Calculated properties

underdense amorphous InGaZnO$_4$ of density 5.53 g/cm³, In atom (neighbours O at 2.03, 2.09, 2.21 and 2.22 Å; nearest metal In at 3.04 Å; 2.26 Å from the defect) at an O vacancy (charge +1; the missing O was bonded to 4 In; nearest metals In at 2.2 Å, In at 2.3 Å, In at 2.5 Å, In at 2.5 Å and Ga at 3.5 Å) by r²SCAN (remark: a learned potential made the glass; this form is never the stable one in HSE06) -> l = 0 component of the spin population in the atom's PAW augmentation sphere 0.049 electrons, p-projected spin density integrated over the atomic PAW sphere 0.039 electrons, d contribution to the atomic spin moment inside the PAW sphere 0.010 electrons